First-principles data

compound, symmetry, method, remark, E_f [eV atom⁻¹], experimental value
In4Hg3CdLa4Mg4, No. 215, optB86b-vdW, doubtful: it includes the strain energy of another functional's geometry, -0.44, -
Al3Zn6Sr3SiGe2, No. 5, MS0, doubtful: it includes the strain energy of another functional's geometry, -0.34, -
LaYSbBi, No. 160, DFT-r2SCAN, -, -1.35, -
intermetallic Ti4IrNi3, No. 166, SOGGA, -, -0.51, -
niobium palladium silicide NbPd5Si, No. 123, r2SCAN+D3(BJ)-ATM, -, -0.51, -
ZrTaGeSn, P3m1, DFT-r2SCAN, -, -0.28, -
intermetallic Ir4Pd5, No. 139, PET-OMat-S (machine-learned potential), -, 0.20, -
Ru2Co8In5Ga, I4/mmm, SevenNet-0 (machine-learned potential), -, 0.12, -
Co2WSi3, P-4m2, SOGGA, -, -0.48, -
Ni2Ir2GeSi, No. 99, DFT-r2SCAN, -, -0.31, -
niobium silver telluride Nb2AgTe4, No. 156, r2SCAN+rVV10, -, -0.41, -
TlMgSbBr6, P-31c, DFT-PBEsol, -, -1.09, -
MnHg4Se4Te, No. 82, DFT-PBEsol, -, -0.19, -
intermetallic Sc4NiPd2Zn, No. 166, DFT (LDA), doubtful: it includes the strain energy of another functional's geometry, -0.65, -
tetragonal Pt2LaGe2, -, PET-OMat-S (machine-learned potential), -, -0.97, -
potassium copper carbide KCuC2, No. 123, DFT-HSE06, -, 0.23, -
benzonitrile, No. 7, r2SCAN+D3(BJ)-ATM, -, 0.14, -
chromium disilicide, No. 123, WC, not the ground state, -0.18, CrSi2 (P6222): formation enthalpy = -80 kJ/mol (298 K)
molybdenum cobalt silicide MoCoSi, No. 62, DFT-HSE06, -, -0.29, -
lutetium nickel carbide LuNiC2, No. 129, PET-OMat-S (machine-learned potential), -, -0.32, -
CdMgSn2Pb2Se6, No. 5, PET-OMAD-S (machine-learned potential), -, -0.59, -
ZnGa2SeTe3, C2, DFT-HSE06, -, -0.56, -
intermetallic Cu3Bi, No. 166, DFT-r2SCAN, -, 0.18, -
As2O2Se, No. 139, PBEsol+D3(BJ), doubtful: it includes the strain energy of another functional's geometry, -0.59, -
C14H18Ag2Cl4P2, No. 12, rVV10, -, -0.17, -
TlPbBr3, I4/mcm, DFT-r2SCAN, -, -1.11, -
Mn3Fe, P63/mmc, RPA@r2SCAN, doubtful: it includes the strain energy of another functional's geometry, 0.06, -
barium strontium mercury phosphide BaSrHg2P2, No. 164, DFT-r2SCAN, -, -0.66, -
intermetallic La2Zn5Al3, No. 115, DFT-PBEsol, -, -0.37, -
Cd2Sn3SeTe4, No. 160, DFT-HSE06, doubtful: it includes the strain energy of another functional's geometry, -0.34, -
intermetallic SrMg2Hg6, No. 71, MACE-MPA-0 (machine-learned potential), doubtful: it relaxed to a cell whose proportions differ from the given one's by over 8%, -0.23, -
zirconium tantalum carbide Zr2TaC2, No. 15, DFT-r2SCAN, -, -0.86, -